formula, case, theory, remark, initial-state O 1s binding-energy shift (relative to its element's mean in the defect-free film) [eV], initial-state O 1s binding-energy shift (relative to the same atom without the defect) [eV]
low-density amorphous InGaZnO₄ (5.53 g/cm³), "O atom (bonded to 2 In, 1 Ga and 1 Zn; to 3 In without the defect; 3.66 Å from the defect) at interstitial H (charge -1; as a hydroxyl; nearest metals Ga at 2.3 Å, Zn at 2.6 Å, In at 2.8 Å, In at 2.8 Å and Zn at 2.9 Å)", DFT-r2SCAN, "not checked against measurements; a learned potential made the glass; it may ionize in a larger cell; metals trap two of the electrons, and in HSE06 such forms are almost never as stable as charge +1; includes a lasting rearrangement of the glass; without the cell's charged background, about 0.2 eV higher per unit of positive charge; with the core hole its sign may differ", -0.91, -0.41
"In-Ga-Zn oxide (amorphous, 1:2:1 metal atomic ratio)", "O atom (bonded to 2 In, 1 Ga and 1 Zn; to 1 In, 1 Ga and 1 Zn without the defect; 2.68 Å from the defect) at an O vacancy holding two H (charge 0; as two H on metals; the missing O was bonded to 3 In; nearest metals In at 2.1 Å, In at 2.1 Å, In at 2.1 Å, Ga at 3.2 Å and Zn at 3.7 Å)", DFT-r2SCAN, not checked against measurements; a learned potential made the glass; with the core hole its sign may differ, -0.26, 0.23
"In-Ga-Zn oxide (amorphous, 4:1:1 metal atomic ratio)", "O atom (bonded to 3 In and 1 Zn; 2.83 Å from the defect) at interstitial H (charge -1; as H on metal; nearest metals Zn at 1.8 Å, In at 1.8 Å, In at 2.8 Å, Ga at 2.9 Å and In at 3.0 Å)", DFT-r2SCAN, "not checked against measurements; a learned potential made the glass; usually not the lowest form at this charge; without the cell's charged background, about 0.2 eV higher per unit of positive charge; with the core hole its sign may differ", -0.12, -0.08
"In-Ga-Zn oxide (amorphous, 1:3:2 metal atomic ratio)", "O atom (bonded to 3 Ga; 2.90 Å from the defect) at interstitial H (charge -1; as H on metal; nearest metals Zn at 1.7 Å, Zn at 1.7 Å, Ga at 2.8 Å, Ga at 3.0 Å and Ga at 3.4 Å)", DFT-r2SCAN, "not checked against measurements; a learned potential made the glass; usually not the lowest form at this charge; without the cell's charged background, about 0.2 eV higher per unit of positive charge; with the core hole its sign may differ", 0.08, -0.15